Computed values

When Ga2ScB3As6 (P3m1) is calculated with GGA-PBE, the formation energy is 0.0 eV per atom.
We ran GGA-PBE on cubic W6Co16Ge6Si (Fm-3m, No. 225) and found that its formation energy is -0.1 eV per atom.
When hexagonal Tb2CoGe3 (P6/mmm, No. 191) is calculated with GGA-PBE, the formation energy is -0.7 eV per atom.
We ran SevenNet-l3i5 (machine-learned potential) on tetragonal Ga3AlN2As2 (P-4m2, No. 115) (remark: doubtful: it relaxed to a cell whose proportions differ from the given one's by over 8%) and found that its formation energy is -0.4 eV per atom.
When MgCd2SSe2 (Imm2) is calculated with GGA-PBE, the formation energy is -0.9 eV per atom.
We ran LDA on orthorhombic Ga4Sb3Bi (Pmm2, No. 25) and found that its formation energy is -0.1 eV per atom.
We ran SevenNet-l3i5 (machine-learned potential) on triclinic Mg4Sn2SiGeN8 (P1, No. 1) and found that its formation energy is -0.6 eV per atom.
We ran GGA-PBE on tetragonal Li2PbPAs (P4mm, No. 99) (remark: doubtful: it includes the strain energy of another functional's geometry) and found that its formation energy is -0.1 eV per atom.
When rocksalt lanthanum monoarsenide is calculated with SevenNet-0 (machine-learned potential), the formation energy is -1.6 eV per atom. Experiment gives LaAs (Fm-3m) a formation enthalpy of -73 kcal/mol (NaCl structure).
We ran GGA-PBE on tetragonal Na2InAlCl6 (P4/mmm, No. 123) (remark: doubtful: it includes the strain energy of another functional's geometry) and found that its formation energy is -1.3 eV per atom.
We ran PBE+rVV10L on orthorhombic CaCd2S3 (Cmmm, No. 65) (remark: doubtful: it includes the strain energy of another functional's geometry) and found that its formation energy is -0.8 eV per atom.
When Ga2SeS (Cm) is calculated with PBE+D3(BJ), the formation energy is -0.6 eV per atom.
We ran PET-MAD-S 1.6 (machine-learned potential) on cubic Na2AgScF6 (Fm-3m, No. 225) and found that its formation energy is -3.0 eV per atom.
We ran SevenNet-0 (machine-learned potential) on tetragonal NbZr2SiO8 (I-4, No. 82) and found that its formation energy is -2.9 eV per atom.
When tetragonal HgGaSe2 (I-42m, No. 121) is calculated with rVV10 (remark: doubtful: it includes the strain energy of another functional's geometry), the formation energy is -0.2 eV per atom.
We ran GGA-PBE on cubic Cs2TaNbO6 (Fm-3m, No. 225) and found that its formation energy is -2.3 eV per atom.